B2GP-PLYP-D3(BJ)//ωB97X-D3(BJ) run on Cl⁻ + ScHCl⁺ ion-pair channel of gas-phase ScHCl2 under electron impact (remark: not checked against measurements) finished: 0 K thermochemical threshold energy = 8.69 eV
CCSD(T)//ωB97X-D3(BJ) run on dissociative attachment of an electron to an isolated La(OH) molecule yielding OH⁻ and atomic La (remark: not checked against measurements; spin-contaminated; an atom's spin-orbit lowering may be too small) finished: 0 K thermochemical threshold energy = 3.66 eV